Computed values

Crystal  Symmetry  Case  Functional  Remark  Result  expt.
Cu4AuCa  F-43m, No. 216  -  r²SCAN  -  near-Fermi-level density of states (DOS, window half-width ≈ 0.2 eV) 0.460 states/eV per atom; Drude ħω_p (rms average over x, y and z) 5.249 eV; direction-averaged resistivity scaling figure of merit (ρ_0λ) 12.11 10⁻¹⁶ Ω m²  -
hexagonal FeInO3  -  -  LDA  not the ground state  near-Fermi-level density of states (DOS, window half-width ≈ 0.2 eV) 0.765 states/eV per atom; spin polarization near E_F -65.68 %; largest local spin magnetic moment μ_spin 2.411 Bohr magnetons  -
Al4TiIr2  R-3m, No. 166  -  r2SCAN+rVV10+SOC  -  near-Fermi-level density of states (DOS, window half-width ≈ 0.2 eV) 0.305 states/eV per atom  -
Cu2Te2S  C2/m, No. 12  biaxial ε_∥ = +1.5%, (001) plane  SOGGA  -  near-Fermi-level density of states (DOS, window half-width ≈ 0.2 eV) 0.435 states/eV per atom; energy difference ΔE with respect to the unstrained lattice 1.058 meV atom⁻¹; average in-plane stress (σ_xx + σ_yy)/2 (tensile > 0) 0.519 GPa  -
AlZn2Pt3  Cmmm, No. 65  -  r²SCAN  -  near-Fermi-level density of states (DOS, window half-width ≈ 0.2 eV) 0.255 states/eV per atom  -
RuNb3CN3  Pm, No. 6  -  optB88-vdW  -  near-Fermi-level density of states (DOS, window half-width ≈ 0.2 eV) 0.408 states/eV per atom  -
SnNb2S6  P-3m1, No. 164  -  PBEsol  -  near-Fermi-level density of states (DOS, window half-width ≈ 0.2 eV) 0.481 states/eV per atom  -
MoHf2SiC4  P3m1, No. 156  -  AM05  -  near-Fermi-level density of states (DOS, window half-width ≈ 0.2 eV) 0.286 states/eV per atom  -
MgZn8  I4/mmm  -  HSE06  -  near-Fermi-level density of states (DOS, window half-width ≈ 0.2 eV) 0.276 states/eV per atom  -
Zn2ScGe  P4/mmm, No. 123  -  r²SCAN  -  near-Fermi-level density of states (DOS, window half-width ≈ 0.2 eV) 0.263 states/eV per atom; Fermi velocity averaged over the Fermi surface 9.093 10⁵ m/s; Drude ħω_p (rms average over x, y and z) 6.047 eV; Drude ħω_p (ab-plane component) 6.276 eV; bare c-axis plasma frequency ω_p,c 5.561 eV; direction-averaged resistivity scaling figure of merit (ρ_0λ) 13.00 10⁻¹⁶ Ω m²  -
MnRhCaSi2  I-4m2, No. 119  -  PBEsol+SOC  -  near-Fermi-level density of states (DOS, window half-width ≈ 0.2 eV) 0.459 states/eV per atom; largest local spin magnetic moment μ_spin 2.529 Bohr magnetons; largest absolute orbital contribution to an atom's magnetic moment 0.028 Bohr magnetons  -
Y4Al2O  I4/mmm  on the lattice of Y4In2O  WC  doubtful: the average over energy may be far from the value at the Fermi level itself, and can even change the other way  near-Fermi-level density of states (DOS, window half-width ≈ 0.2 eV) 0.589 states/eV per atom  -
VHf2Ti  F-43m, No. 216  -  LDA  -  near-Fermi-level density of states (DOS, window half-width ≈ 0.2 eV) 2.043 states/eV per atom; Fermi velocity averaged over the Fermi surface 2.686 10⁵ m/s; spin polarization near E_F -9.79 %; largest local spin magnetic moment μ_spin 0.938 Bohr magnetons  -
VZr2C2N  P-3m1, No. 164  -  AM05  -  near-Fermi-level density of states (DOS, window half-width ≈ 0.2 eV) 0.236 states/eV per atom  -
B2 TiRu  Pm-3m  -  LAK  -  near-Fermi-level density of states (DOS, window half-width ≈ 0.2 eV) 0.207 states/eV per atom; Fermi velocity averaged over the Fermi surface 7.103 10⁵ m/s  -
InPt2Y  Fm-3m, No. 225  -  WC  -  near-Fermi-level density of states (DOS, window half-width ≈ 0.2 eV) 0.449 states/eV per atom; Fermi velocity averaged over the Fermi surface 8.342 10⁵ m/s  -
Al3CuRu2  Amm2, No. 38  -  PBEsol  -  near-Fermi-level density of states (DOS, window half-width ≈ 0.2 eV) 0.450 states/eV per atom; Hill-averaged shear modulus G_H 86.88 GPa; E_VRH 224.0 GPa; Drude ħω_p (rms average over x, y and z) 4.371 eV; direction-averaged resistivity scaling figure of merit (ρ_0λ) 13.20 10⁻¹⁶ Ω m²; Poisson's ratio (Hill) 0.289  -
Zn2Ag2Y  I4/mmm, No. 139  -  r2SCAN+D3(BJ)-ATM+SOC  -  near-Fermi-level density of states (DOS, window half-width ≈ 0.2 eV) 0.494 states/eV per atom  -
ZrHf2N  Cmmm, No. 65  -  HISS  -  near-Fermi-level density of states (DOS, window half-width ≈ 0.2 eV) 0.317 states/eV per atom; Fermi velocity averaged over the Fermi surface 5.165 10⁵ m/s  -
PtMn2Mo  P4/mmm, No. 123  -  PBEsol  -  near-Fermi-level density of states (DOS, window half-width ≈ 0.2 eV) 0.813 states/eV per atom; Fermi velocity averaged over the Fermi surface 3.889 10⁵ m/s; spin polarization near E_F -32.47 %; Hill-averaged shear modulus G_H 145.3 GPa; E_VRH 368.4 GPa; elastic constant C11 377.7 GPa  -
ZnZr2  I4/mmm, No. 139  -  OFR2  -  near-Fermi-level density of states (DOS, window half-width ≈ 0.2 eV) 1.032 states/eV per atom; Fermi velocity averaged over the Fermi surface 3.217 10⁵ m/s  -
ordered Ge0.25Sn0.625Si0.125  Cmm2, No. 35  biaxial ε_∥ = +3%, (001) plane  r²SCAN  -  near-Fermi-level density of states (DOS, window half-width ≈ 0.2 eV) 0.100 states/eV per atom; energy difference ΔE with respect to the unstrained lattice 13.61 meV atom⁻¹; average in-plane stress (σ_xx + σ_yy)/2 (tensile > 0) 2.263 GPa  -
NiSi2P3  Imm2  +1% uniaxial strain along [100]  r²SCAN  -  near-Fermi-level density of states (DOS, window half-width ≈ 0.2 eV) 0.234 states/eV per atom; energy difference ΔE with respect to the unstrained lattice 0.900 meV atom⁻¹; uniaxial stress (tension positive) 1.492 GPa  -
In2Au2MgSr  P-3m1, No. 164  -  PBEsol  -  near-Fermi-level density of states (DOS, window half-width ≈ 0.2 eV) 0.400 states/eV per atom  -
SiTe2  Ibam, No. 72  at a pressure of 6 GPa  SCAN+rVV10  -  near-Fermi-level density of states (DOS, window half-width ≈ 0.2 eV) 0.186 states/eV per atom  -
WV  Cmmm, No. 65  -  HSE06  -  near-Fermi-level density of states (DOS, window half-width ≈ 0.2 eV) 0.696 states/eV per atom; Fermi velocity averaged over the Fermi surface 6.127 10⁵ m/s  -
GaV2C  R3m, No. 160  -  LAK  -  near-Fermi-level density of states (DOS, window half-width ≈ 0.2 eV) 0.522 states/eV per atom; Fermi velocity averaged over the Fermi surface 3.324 10⁵ m/s  -
Zr2Ru3PtSi3  Amm2  -  MS-PBEl  -  near-Fermi-level density of states (DOS, window half-width ≈ 0.2 eV) 0.573 states/eV per atom  -
Sn2Mn  P4/mmm, No. 123  -  HSE06  not the ground state  near-Fermi-level density of states (DOS, window half-width ≈ 0.2 eV) 0.471 states/eV per atom; spin polarization near E_F -9.10 %; largest local spin magnetic moment μ_spin 4.347 Bohr magnetons  Sn2Mn (CuAl2 (C16) type, I4/mcm): ordered moment = 2.36 μB (for Mn, 77 K, neutron diffraction)
RhV8  I4/mmm, No. 139  -  r²SCAN  -  near-Fermi-level density of states (DOS, window half-width ≈ 0.2 eV) 1.116 states/eV per atom  -
NiCoSi2  P4mm, No. 99  lattice parameters set to PtNiSi2 values  PBEsol+SOC  -  near-Fermi-level density of states (DOS, window half-width ≈ 0.2 eV) 0.615 states/eV per atom; largest local spin magnetic moment μ_spin 0.339 Bohr magnetons; largest absolute orbital contribution to an atom's magnetic moment 0.031 Bohr magnetons  -
NbTiN  P4/nmm, No. 129  -  WC  -  near-Fermi-level density of states (DOS, window half-width ≈ 0.2 eV) 0.521 states/eV per atom  -